tetragonal Cu4NiTiSe4 (I-4) | r2SCAN+rVV10 | magnetization M 0.0 μB/atom
tetragonal Ba2Fe2OSe2F2 (I4/mmm) | DFT (r2SCAN) | ρ_calc 5.78 g cm⁻³
hexagonal AuCN (P6mm) | r2SCANh | E_form 0.4 eV atom⁻¹
Cs7Fe4As4Cl5 (P4/mmm) | DFT (r2SCAN) | E_form -1.3 eV atom⁻¹
trigonal ZrSeS (P-3m1) | r2SCAN+rVV10 | atomic volume 24 Å3/atom
monoclinic Na2PtS3 (C2/m) | HSEsol | magnetization M 0.0 μB/atom
cubic ZrNbZn6 (Fm-3m) | DFT (r2SCAN) | atomic volume 16 Å3/atom
cubic Cs2Sn2Se2S3 (P-43m) | DFT (r2SCAN) | atomic volume 43 Å3/atom
tetragonal K2AgF6 (I4/mmm) | DFT (r2SCAN) | ρ_calc 3.52 g cm⁻³ | cohesive energy (E_coh) 3.09 eV atom⁻¹
trigonal CuAlS2 (P3m1) | r2SCAN+rVV10 | ρ_calc 3.95 g cm⁻³ | E_hull (compound itself excluded from the hull) 126 meV per atom | cohesive energy (E_coh) 4.35 eV atom⁻¹; vs lab value: CuAlS2 (chalcopyrite, I-42d): density 3.47 g/cm³
tetragonal Cs2MnCrCl6 (I4/mmm) | r2SCAN+rVV10 | atomic volume 26 Å3/atom
rhombohedral NaTaN2 (R-3m), spin-restricted | DFT (r2SCAN) | atomic volume 12 Å3/atom